[PW6B95-D3(BJ)//ωB97X-D3(BJ)] Rh(CH2CHCH2)3 + CH3CH2OH → Rh(CH2CHCH2)2(CH3CH2O) + CH3CHCH2 (gas-phase protonolysis) (remark: the same calculation in ωB97M-V missed its lab check on activation energies; the saddle lies below the separated products): activation enthalpy at 298 K (from separated reactants, singlet path) = 51.5 kJ/mol
[r2SCAN-D4//ωB97X-D3(BJ)] gas-phase reaction Hf(CH3)2Cp2 + Si(NH2)4 → Hf(CH3)2(NH2)Cp + Si(NH2)3(cyclo[CHCHCHCHCH]), second reactant: a molecular model of an amino group; surface modeled: silicon nitride (remark: not checked against measurements; the saddle lies below the separated products; another of the model's groups binds in the highest saddle, which may lie too low; a lower saddle may exist): activation enthalpy at 298 K (from separated reactants, singlet path) = 130.3 kJ/mol
[PBE0-D3(BJ)//ωB97X-D3(BJ)] the gas-phase protolysis Hf(N(CH3)2)3Cp + N2H4 → Hf(N(CH3)2)2(NH2NH)Cp + HN(CH3)2 (remark: the same calculation in ωB97M-V missed its lab check on activation energies): activation enthalpy at 298 K (from separated reactants, singlet path) = 12.0 kJ/mol
[CCSD(T)//ωB97X-D3(BJ)] the gas-phase abstraction In(CH3)3 + F → In(CH2)(CH3)2 + HF (remark: the same calculation in ωB97M-V missed its lab check on activation energies; the saddle lies below the separated products; its basis overbinds saddles with such heavy atoms, so the barrier is probably too low): activation enthalpy at 298 K (from separated reactants, doublet path) = -163.0 kJ/mol
[ωB97M-V//ωB97X-D3(BJ)] vapor-phase protonolysis of Hf(N(CH3)2)4 with N2H4, yielding Hf(N(CH3)2)3(NH2NH) + HN(CH3)2 (remark: this method missed its lab check on activation energies): activation enthalpy at 298 K (from separated reactants, singlet path) = -26.0 kJ/mol
[PW6B95-D3(BJ)//ωB97X-D3(BJ)] MoBr4 + HCOOH → Mo(HCOO)Br3 + HBr (gas-phase protonolysis) (remark: the same calculation in ωB97M-V missed its lab check on activation energies): activation enthalpy at 298 K (from separated reactants, triplet path) = 35.6 kJ/mol
[r2SCAN-D4//ωB97X-D3(BJ)] gas-phase reaction Nb(N(CH3)2)5 + Si2H6 → NbH(N(CH3)2)4 + CH3N(CH3)SiH2SiH3 (remark: not checked against measurements): activation enthalpy at 298 K (from separated reactants, singlet path) = 50.0 kJ/mol
[ωB97M-V//ωB97X-D3(BJ)] the gas-phase protolysis ReF6 + N2H4 → Re(NH2NH)F5 + HF (remark: this method missed its lab check on activation energies; strong spin-orbit coupling is left out): activation enthalpy at 298 K (from separated reactants, doublet path) = 8.8 kJ/mol
[r2SCAN-D4//ωB97X-D3(BJ)] gas-phase abstraction by NH2 from Cu(iPr-amd), giving Cu(CH3CH(CH3)NC(CH2)NCH(CH3)CH3) and NH3, iPr-amd: N,N'-diisopropylacetamidinate (remark: the same calculation in ωB97M-V missed its lab check on activation energies; the saddle lies below the separated products): activation enthalpy at 298 K (from separated reactants, doublet path) = -54.6 kJ/mol
[CCSD(T)//ωB97X-D3(BJ)] WO(NH2)3F + NH3 → WO(NH2)4 + HF (gas-phase protonolysis) (remark: the same calculation in ωB97M-V missed its lab check on activation energies; the saddle lies below the separated products; its basis overbinds saddles with such heavy atoms, so the barrier is probably too low): activation enthalpy at 298 K (from separated reactants, singlet path) = 73.3 kJ/mol
[r2SCAN-D4//ωB97X-D3(BJ)] the gas-phase protolysis Ti(N(CH3)2)2Cl2 + N2H4 → Ti(N(CH3)2)(NH2NH)Cl2 + HN(CH3)2 (remark: the same calculation in ωB97M-V missed its lab check on activation energies): activation enthalpy at 298 K (from separated reactants, singlet path) = 12.0 kJ/mol
[ωB97M-V//ωB97X-D3(BJ)] gas-phase ligand exchange via proton transfer AlH(CH3)2 + (CH3)2NNH2 → Al(CH3N(CH3)NH)(CH3)2 + H2 (remark: this method missed its lab check on activation energies): activation enthalpy at 298 K (from separated reactants, singlet path) = -2.4 kJ/mol
[PBE0-D3(BJ)//ωB97X-D3(BJ)] Ta(CH3)3Cl2 + HCOOH → Ta(HCOO)(CH3)2Cl2 + CH4 (gas-phase protonolysis) (remark: the same calculation in ωB97M-V missed its lab check on activation energies): activation enthalpy at 298 K (from separated reactants, singlet path) = 3.5 kJ/mol
[ωB97M-V//ωB97X-D3(BJ)] Ta(CH3O)3(OH)2 + H2O → Ta(CH3O)2(OH)3 + CH3OH (gas-phase protonolysis) (remark: this method missed its lab check on activation energies; the saddle lies below the separated products): activation enthalpy at 298 K (from separated reactants, singlet path) = -16.8 kJ/mol
[PW6B95-D3(BJ)//ωB97X-D3(BJ)] the gas-phase protolysis MoCl3F3 + HCl → MoCl4F2 + HF (remark: the same calculation in ωB97M-V missed its lab check on activation energies): activation enthalpy at 298 K (from separated reactants, singlet path) = 71.9 kJ/mol
[PW6B95-D3(BJ)//ωB97X-D3(BJ)] abstraction reaction O + Rh(Me-amd)(CO)2 → OH + Rh(CH3NC(CH2)NCH3)(CO)2 (gas phase), Me-amd: N,N'-dimethylacetamidinate (remark: the same calculation in ωB97M-V missed its lab check on activation energies; the saddle lies below the separated products): activation enthalpy at 298 K (from separated reactants, triplet path) = -36.1 kJ/mol
[ωB97M-V//ωB97X-D3(BJ)] the gas-phase protolysis Mo(CH2CHCH2)4 + CH3OH → Mo(CH2CHCH2)3(CH3O) + CH3CHCH2 (remark: this method missed its lab check on activation energies): activation enthalpy at 298 K (from separated reactants, singlet path) = 70.4 kJ/mol
[CCSD(T)//ωB97X-D3(BJ)] the gas-phase ligand exchange HfI4 + SiH2Cl2 → HfHI3 + SiHCl2I (remark: not checked against measurements; the saddle lies below the separated products; its basis overbinds saddles with such heavy atoms, so the barrier is probably too low): activation enthalpy at 298 K (from separated reactants, singlet path) = 99.2 kJ/mol
[CCSD(T)//ωB97X-D3(BJ)] the gas-phase oxidative addition Pt(CH3)2(CO) + N2H4 → Pt(CH3)2(NH2)2(CO) (remark: the same calculation in ωB97M-V missed its lab check on activation energies; spin-contaminated; its basis overbinds saddles with such heavy atoms, so the barrier is probably too low): activation enthalpy at 298 K (from separated reactants, singlet path) = 112.1 kJ/mol
[r2SCAN-D4//ωB97X-D3(BJ)] the gas-phase protolysis TiFI3 + HF → TiF2I2 + HI (remark: the same calculation in ωB97M-V missed its lab check on activation energies): activation enthalpy at 298 K (from separated reactants, singlet path) = 13.9 kJ/mol
[PBE0-D3(BJ)//ωB97X-D3(BJ)] gas-phase ligand exchange via proton transfer AlH(CH3)2 + CH3CH(CH3)OH → Al(CH3CH(CH3)O)(CH3)2 + H2 (remark: the same calculation in ωB97M-V missed its lab check on activation energies): activation enthalpy at 298 K (from separated reactants, singlet path) = -45.2 kJ/mol
[CCSD(T)//ωB97X-D3(BJ)] gas-phase protolysis SiCl(CH3)3 + CH3C(O)OH → Si(CH3)3(OC(CH3)(O)) + HCl (remark: the same calculation in ωB97M-V missed its lab check on activation energies): activation enthalpy at 298 K (from separated reactants, singlet path) = 92.1 kJ/mol
[PW6B95-D3(BJ)//ωB97X-D3(BJ)] Ti(CH3O)2I2 + CH3OH → Ti(CH3O)3I + HI (gas-phase protonolysis) (remark: the same calculation in ωB97M-V missed its lab check on activation energies; the saddle lies below the separated products): activation enthalpy at 298 K (from separated reactants, singlet path) = 1.8 kJ/mol
[PW6B95-D3(BJ)//ωB97X-D3(BJ)] SiF(OH)3 + H2O → Si(OH)4 + HF (gas-phase protonolysis) (remark: the same calculation in ωB97M-V missed its lab check on activation energies): activation enthalpy at 298 K (from separated reactants, singlet path) = 91.5 kJ/mol